Computed values

Compound & Space group & Theory & Heat of formation [eV atom⁻¹] \\
\hline
Zr8AlIn & P4/m & PET-OMat-S (machine-learned potential) & -0.18 \\
InAlAsSb & R3m & r2SCAN & -0.31 \\